First-principles data

ZnScGaO4 (R3m)
functional: an optimally tuned hybrid (PBE-based)
optimally tuned α_SR: 26.8 %
position variance ⟨r²⟩ − ⟨r⟩² of the tuning Wannier function: 1.07 Å²

AlFeKMg2O12Si3 (P1)
functional: Boltzmann equation in r2SCAN
coherence fraction κ_C/(κ_P + κ_C) at 300 K from r2SCAN BTE calculations: 9.87 %
mean relative phonon linewidth at 300 K (BTE, r2SCAN): 1.73 %

OsV (Pm-3m)
functional: r2SCAN
magnetic moment per atom: 0.37 μB/atom

rock-salt lanthanum arsenide
functional: G0W0 from HSE06 with spin-orbit coupling
E_inv (G0W0, negative for inverted bands): 0.34 eV
energy margin of the topological classification (G0W0): 0.34 eV

FO3V2 (Cmcm)
functional: r2SCAN+U
shear modulus: 74 GPa
E-modulus: 190 GPa

O7Si2Ti2 (C2/m)
functional: HSE06
calculated VBM–CBM gap: 3.17 eV

I5In3Sn (P212121)
functional: r2SCAN+rVV10
formation energy per atom: -0.51 eV/atom

GaLa3O6 (Cmc21), temperature: 300
functional: HSE06
κ_L along c at 300 K (HSE06, phonon BTE): 3.55 W/m-K

Al3CoO6 (R3)
functional: r2SCAN+U
bulk modulus: 259 GPa

F6Fe2Li (P42nm), temperature: 300
functional: HSE06
remark: without scattering by spins
lattice contribution to the thermal conductivity at 300 K, maximum over all directions (Boltzmann transport, HSE06): 2.84 W/m-K
HSE06-BTE average κ_lat at 300 K with no isotope scattering: 2.58 W/m-K
κ_lat (a axis, 300 K, HSE06 BTE): 2.84 W/m-K
BTE-calculated LTC along the b axis at 300 K using HSE06: 2.84 W/m-K
κ_L along c at 300 K (HSE06, phonon BTE): 2.05 W/m-K

CuSbAs2 (I-42d)
functional: r2SCAN
shear modulus: 31 GPa
E-modulus: 81 GPa

post-titanite CaGe2O5
functional: Boltzmann equation in r2SCAN
coherence fraction κ_C/(κ_P + κ_C) at 300 K from r2SCAN BTE calculations: 5.78 %
κ_L,max/κ_L,min at 300 K (r2SCAN, BTE): 1.55
lattice contribution to the thermal conductivity along the least conducting axis at 300 K, calculated by solving the BTE with the r²SCAN functional: 7.74 W/m-K
mean phonon Γ/ω (r2SCAN, 300 K): 1.3 %
average κ_L at 300 K (BTE, r2SCAN): 10.42 W/m-K

CaPRh (P213)
functional: r2SCAN
shear modulus: 21 GPa
E-modulus: 60 GPa

BaCu2Ge (Pmmn)
functional: r2SCAN
bulk modulus: 58 GPa

6H-barium titanium oxide
functional: derived from HSE06, and from the Bethe-Salpeter equation (on r2SCAN's bands, from G0W0's gap), with any spin-orbit correction
optical gap (first bright exciton, SOC-corrected): 3.54 eV

In3Se2S2 (C2/m), (10-1) surface
functional: r2SCAN
γ_surf: 0.26 J m⁻²